We ran EAM (force field) on monoclinic intermetallic PdAu2Ag (space group P2/m) and found that its incompressibility is 162 GPa.
We ran PBE+D3(BJ) on monoclinic Te11Se (space group C2) and found that its incompressibility is 34 GPa.
When trigonal Pb6S5Se (space group P-3m1) is calculated with DFT (PBEsol), the incompressibility is 59 GPa.
We ran PET-MAD-S 1.6 (machine-learned potential) on orthorhombic Ga2Al2SbAs3 (space group Fmm2) and found that its incompressibility is 63 GPa.
We ran DFT (PBE) on cubic Ag4BrCl3 (space group Pm-3m) and found that its incompressibility is 41 GPa.
When cubic intermetallic Li4MgHg3 (space group Im-3m) is calculated with MACE-MPA-0 (machine-learned potential), the incompressibility is 28 GPa.
We ran PET-OMat-S (machine-learned potential) on orthorhombic intermetallic Co3NiCu (space group Imm2) and found that its incompressibility is 182 GPa.
We ran DFT (PBEsol) on triclinic B3C6PN2 (space group P1) and found that its incompressibility is 335 GPa.
We ran PET-OMAD-S (machine-learned potential) on orthorhombic Al8Sb3As3Bi2 (space group Fmm2) and found that its incompressibility is 53 GPa.
We ran PET-OMat-S (machine-learned potential) on tetragonal intermetallic Au3Ag2Cu7 (space group P-4m2) and found that its incompressibility is 128 GPa.
We ran DFT-LDA on IrSbS (space group Pmn21) and found that its incompressibility is 158 GPa.
We ran PET-OMat-S (machine-learned potential) on tetragonal intermetallic InGa2Bi3 (space group I-4m2) and found that its incompressibility is 33 GPa.
We ran PET-OMat-S (machine-learned potential) on trigonal indium aluminum gallium nitride In3Al2GaN6 (space group P31m) and found that its incompressibility is 144 GPa.
We ran GFN1-xTB (tight binding) on monoclinic Sn4GeCSi10 (space group Pm) and found that its incompressibility is 69 GPa.
When monoclinic GeC3Si12 (space group Pm) is calculated with PET-OMAD-S (machine-learned potential), the incompressibility is 104 GPa.
We ran MACE-MPA-0 (machine-learned potential) on orthorhombic Al2NP (space group Pmn21) and found that its incompressibility is 115 GPa.